ZnPbHg2SeTe3 (Pmm2) by SCAN (remark: doubtful: it includes the strain energy of another functional's geometry) → formation energy from the elements -0.24 eV per atom
AgTlTe (Pnma), +1.6% biaxial strain in the (001) plane by PBE0 → calculated band gap 1.70 eV
BaMoSe4 (I41/a, #88) by DFT-PBEsol → electron band mass 1.12 m₀
MgCu2SiTe3Se (Cm) by DFT-r2SCAN → atomic volume 26.2 Å³/atom
TaVMoRu (P4mm, #99), biaxially strained by +1% in the (100) plane by r2SCAN+SOC → calculated band gap 0.00 eV
Al3PAs2 (Imm2, #44) by DFT-PBEsol → formation energy from the elements -0.48 eV per atom
CaAu5 (P6/mmm) by DFT-HSE06 → DOS within ~0.2 eV of EF 0.260 states/eV per atom
Hf2CuAs4 (P-4m2, #115) by MACE-MPA-0 (machine-learned potential) → G_VRH 63.49 GPa, Young's modulus (Voigt–Reuss–Hill average) 162.2 GPa, elastic stiffness constant C11 217.4 GPa, elastic stiffness constant C12 90.28 GPa, elastic stiffness constant C13 85.35 GPa, elastic stiffness constant C33 151.9 GPa
Mn5Ge (Cmmm, #65) by DFT-PBEsol (remark: doubtful) → longitudinal wave velocity of the polycrystalline aggregate 6.199 km s⁻¹, transverse sound velocity vt of the polycrystalline aggregate 3.249 km s⁻¹, elastic Debye temperature θD 484.7 K
Ga2Al2B3P7 (Imm2, #44) by DFT-PBEsol → density 3.252 g/cc, average nearest-neighbor distance ⟨dNN⟩ 2.099 Å, a-axis lattice constant 3.522 Å, unit-cell edge length b 24.68 Å, c-axis length 5.199 Å, mean B-site bond distance (CN = 4) 2.031 Å
ZnRh2In (Fm-3m, #225) by DFT-HSE06 → calculated band gap 0.00 eV
Mg3Cu2Se5 (R-3m) by DFT-r2SCAN → density 5.167 g/cc, average nearest-neighbor distance ⟨dNN⟩ 2.649 Å, a-axis lattice constant 3.786 Å, c-axis length 46.21 Å, mean Cu-site bond distance (CN = 6) 2.613 Å
K2PBr5 (C2, #5) by DFT-PBEsol → atomic volume 39.3 Å³/atom
LaIrSb2 (P4/nmm) by PET-MAD-S 1.6 (machine-learned potential) → atomic volume 24.9 Å³/atom
IrCu (P4/nmm, #129) by DFT-r2SCAN → DOS within ~0.2 eV of EF 0.642 states/eV per atom, average electron speed at the Fermi level 3.673 10⁵ m/s, isotropically averaged Drude plasma energy 4.883 eV, basal-plane Drude plasma energy ħω_p 4.856 eV, c-axis Drude plasma frequency 4.937 eV, ρ × λ (directional average) 9.996 10⁻¹⁶ Ω m²
Sc2NiSb (Amm2) by OFR2 → formation energy from the elements -0.70 eV per atom